a-HfOF2, reaction HfH2* + F* + H2(g) → HfH3* + HF(g) at a top Hf atom (originally bonded to 6 F), lateral cell area of 1.39 nm² | rev-vdW-DF2//r2SCAN+rVV10 (remark: not checked against measurements; one site of one small amorphous model) | reaction energy of the ligand's uptake: 1.49 eV
α-AlF3(01-12) with one added AlF3 unit, reaction Al* + THF(g) → Al(THF)* at the added Al atom (originally bonded to 5 F), 1.92 nm² cell | HSE06-D3(BJ)//r2SCAN+rVV10 (remark: not checked against measurements; a state may be metastable) | reaction energy of the ligand's uptake: -0.97 eV
fluorinated rutile SnO2(110), with 9.3 F per nm², reaction Sn* + F* + HI(g) → SnI* + HF(g) at a top Sn atom (originally bonded to 5 O and 1 F), 1.29 nm² cell | HSE06-D3(BJ)//r2SCAN+rVV10 (remark: not checked against measurements; sensitive to the slab's thickness) | reaction energy of the ligand's uptake: -0.72 eV
Ga2O3(010) (β phase, bare surface), reaction GaCl3* + THF(g) → GaCl3(THF)* at a top Ga atom (originally bonded to 3 O), lateral cell area of 1.37 nm² | HSE06-D3(BJ)//r2SCAN+rVV10 (remark: not checked against measurements; a state may be metastable; the surface is metastable, as it has a lower form) | reaction energy of the ligand's uptake: -0.47 eV